At the harmonic transition-state theory on RPBE//rev-vdW-DF2 level, Ir(acac)2 → Ir(acac) + acac (all species adsorbed on Ir(111)) (acac: acetylacetonate) (remark: the barrier may be too low, as DFT didn't follow the whole path; DFT didn't follow the whole path; the saddle is mainly another motion than the bond's breaking) shows a log10 of the forward rate constant in s⁻¹ at 200 °C of 9.8, a log10 of the forward rate constant in s⁻¹ at 300 °C of 10.7, a log10 of the forward rate constant in s⁻¹ at 400 °C of 11.4 and a log10 kb (s⁻¹ per site, unit coverages) at 300 °C of 6.7.
According to harmonic transition-state theory on r²SCAN+rVV10//rev-vdW-DF2, ring cleavage of surface-bound cyclo[C(CHC)CCCHCH] to give the open-chain species CCHCHC(C)CHC* on Rh(211) (remark: the same calculation in rev-vdW-DF2 missed its lab check on barriers; the slab's lower magnetic state isn't used) has a log10 of the forward rate constant in s⁻¹ at 200 °C of 8.0, a log10 of the forward rate constant in s⁻¹ at 300 °C of 8.9, a log10 of the forward rate constant in s⁻¹ at 400 °C of 9.5 and a log₁₀ of the backward rate constant kb (s⁻¹) at 300 °C of 4.8.